{"compound": "Rh2CoSc6", "space_group": "Fmmm", "method": "DFT-r2SCAN", "n(Sc 3d) per atom summed over filled states": 1.8, "centre of gravity of the occupied Sc 3d states with respect to the Fermi energy [eV]": -1.72, "n(Co 3d) per atom summed over filled states": 7.8, "centre of gravity of the occupied Co 3d states with respect to the Fermi energy [eV]": -2.12, "n(Rh 4d) per atom summed over filled states": 8.4, "centre of gravity of the occupied Rh 4d states with respect to the Fermi energy [eV]": -3.04}